Simulation summary

r2SCAN meta-GGA gives SrAgGe2 (P21/m) a plasma energy of 3.33 eV, a Fermi-surface rms average of v_F of 6.43 ×10⁵ m/s, a ρ·λ of 29.8 ×10⁻¹⁶ Ω m², a minimum plasma frequency of 2.00 eV, a maximum plasma energy ħω_p of 4.58 eV and an electrical resistivity times electron mean free path (ρ·λ) for transport along the best axis of 16.5 ×10⁻¹⁶ Ω m².
r2SCAN meta-GGA gives LiAu₂Zn₂ (C2/m) a resistivity × MFP, worst axis of 11.6 ×10⁻¹⁶ Ω m².
r2SCAN+U predicts that MnTi3Sn2(PO4)6 (R3) has a shear modulus of 41.1 GPa, a modulus of elasticity of 96.8 GPa, a Poisson's ratio (μ) of 0.18, a density of 3.53 g/cm³, a bulk modulus under hydrostatic loading of 48.4 GPa and an elastic anisotropy index Aᵁ of 0.32.
HSE06 hybrid DFT gives Cs₂CaCu₂Cl₆ (C2/m) a calculated lowest direct bandgap of 4.40 eV and a calculated band gap in the presence of spin-orbit coupling of 4.27 eV.
r2SCAN meta-GGA gives Cs3Au3Ga (C2/m) a N_5d(E_F) of Au in states/(eV·Au atom) of 0.042, a N_4s(E_F) of Ga in states/(eV·Ga atom) of 0.081 and a N_4p(E_F) of Ga in states/(eV·Ga atom) of 0.98.
r2SCAN meta-GGA predicts that ZrNb₅C₅ (C2/m) has an average Bader volume of Zr of 10.6 Å³, an average Bader volume of Nb of 13.2 Å³ and an average Bader volume of C of 12.1 Å³.
r2SCAN meta-GGA predicts that Co6CuP4 (P-6m2) has an enthalpy of formation of -0.4 eV atom⁻¹.
r2SCAN shifted to the HSE06 gap gives YBO₃ (Ama2) a refractive index at 589 nm for light polarized along a of 1.82, an index of refraction along b at a wavelength of 589 nm of 1.73 and a n_c(589 nm) of 1.76.
r2SCAN meta-GGA predicts that La₂Ru₃Si (R3̄m) has an Im ε_inter at ħω = 3 eV of 19 and an Im ε_inter at ħω = 5 eV of 10.
r2SCAN meta-GGA gives Sc2PtAl (Pmm2) a shortest Sc–Pt bond length of 2.76 angstrom and a shortest Sc–Al bond length of 2.83 angstrom.
r2SCAN meta-GGA gives Cu₂ZnO₄ (P3m1) a magnetization of 0.22 T and a spin polarization ratio at the Fermi level of 16 %.
r2SCAN+rVV10 gives SnAsN (P21/c) an enthalpy of formation of 0.0 eV atom⁻¹.